DFT results

compound, space group, system, theory, remark, substitution energy [eV]
trigonal In₂Se, "P3̄m1, #164", "In-site Pb (PbIn), substitution level 1/18", HSE, doubtful: it includes the strain energy of another functional's geometry, 0.2
Ru2Al3, I4/mmm, "Na substituting for Ru, 1 in 10", HSE, doubtful: it includes the strain energy of another functional's geometry, 4.1
rhombohedral La₄O₁₂Ti₃, "R3̄, #148", "Ti-site Hf (HfTi) (site 2 of 2), substitution level 1/6", PET-OMat-S (machine-learned potential), -, -1.0
monoclinic Pb₃S₄SeSn₂, "C2, #5", "Pb-site Ge (GePb) (site 3 of 3), substitution level 1/15", GGA-PBEsol, doubtful, 0.8
CoNiSi4, Pmmn, "Al substituting for Co, 1 in 4", r²SCAN, -, 4.0
RbKCa2Sb2, P4mm, "Sr substituting for Rb, 1 in 4", BLYP, doubtful: it includes the strain energy of another functional's geometry, 0.7
tetragonal As₃Ba₂Pd₄Zn, "P4̄m2, #115", "Pd-site Au (AuPd) (site 2 of 3), substitution level 1/16", r²SCAN, -, 0.4
Mg4Pd2GaAl, P-6m2, "In substituting for Pd (next to 3 Al and 8 Mg), 1 in 8", GGA-PBEsol, doubtful, 2.1
tetragonal CaNi₄Si₆, "I4̄2m, #121", "Si-site Sb (SbSi) (8-fold site), substitution level 1/18", PET-OMAD-S (machine-learned potential), -, 1.1
orthorhombic ordered In₀.₅Al₀.₅S, "Ima2, #46", "Al-site Zn (ZnAl), substitution level 1/8", DFT-LDA, doubtful: it includes the strain energy of another functional's geometry, 1.5
monoclinic Cs₂Sb₂Sn, "C2/c, #15", "Sb-site Bi (BiSb), substitution level 1/12", r²SCAN+rVV10, doubtful: it includes the strain energy of another functional's geometry, 0.2
orthorhombic As₆In₈PSb, "Fmm2, #42", "In-site Al (AlIn) (next to 2 As, 1 P and 1 Sb), substitution level 1/16", TM, doubtful: it includes the strain energy of another functional's geometry, -0.4